Simulation summary

Formula & Space group & System & Method & Remark & Result \\
\hline
(010) Au$_4$AgSn surface & C2/m & d$_{slab}$ = 13.2 Å & DFT-HSE06 & doubtful & density of states within about 0.2 eV of the Fermi energy 0.189 states/eV per atom \\
(100) BaCu$_2$GaS$_4$ surface & I-42m & d$_{slab}$ = 12.7 Å & DFT-HSE06 & doubtful: it includes the strain energy of another functional's geometry & surface energy 0.27 J/m² \\
CuHg2BS4 & I-4 & Al substituting for Hg (site 1 of 2), 1 in 8 & DFT-r2SCAN & - & length of lattice vector a 5.556 Å; lattice parameter c 9.856 Å; doped-site bond distance d$_{avg}$, averaged over the 4 nearest neighbours 2.317 Å; change in cell volume per atom -1.089 % \\
NbO$_2$I & Pnma & - & r2SCAN+D3(BJ) & - & length of lattice vector a 20.96 Å; cell length b 3.763 Å; lattice parameter c 3.917 Å; D$_{calc}$ 5.415 g/cm3; average nearest-neighbor distance 2.143 Å; mean spacing of neighbouring layers 10.48 Å \\
Ba2IrZnO6 & Fm-3m & S substituting for O, 16.7% S & optB88-vdW & not the ground state & total spin magnetic moment of the cell 2.994 Bohr magnetons; maximum local spin moment 1.312 Bohr magnetons \\
(100) WCoNi$_2$ surface & I4/mmm & d$_{slab}$ = 7.0 Å & DFT-HSE06 & doubtful: it includes the strain energy of another functional's geometry & surface energy 3.04 J/m² \\
(010) BaSr$_4$O$_5$ surface & C2/m & d$_{slab}$ = 5.5 Å & rigid-ion Morse (force field) & - & surface energy 1.06 J/m² \\
TaVFe$_4$ & F-43m & - & DFT-PBEsol & doubtful & density of states within about 0.4 eV of the Fermi energy 1.380 states/eV per atom; DOS spin polarization near E$_F$ -3.55 %; maximum local spin moment 1.006 Bohr magnetons \\
La$_6$SiGe$_2$Se$_3$ & P-1 & Sn$_\text{Ge}$ center, 1 of 6 replaced & DFT-PBEsol & - & energy of substitution 0.44 eV \\
LaPdGaN & P4/nmm & Ga$_\text{Pd}$[0] center, 32-atom host supercell & TM & - & density of states within about 0.4 eV of the Fermi energy 0.342 states/eV per atom \\
ScGeSe$_3$ & Cmc2$_1$ & two-dimensional (2D) nanosheet, 2-layer slab & vdW-DF-C09 & - & cleaving energy 0.34 J/m² \\
Ca$_4$PdO$_6$ & R-3c & La$_\text{Ca}$ center (6-fold site), 1 of 16 replaced & DFT-r2SCAN & - & calculated widest gap in the density of states around E$_F$ 1.901 eV; calculated occupied-unoccupied gap 0.000 eV \\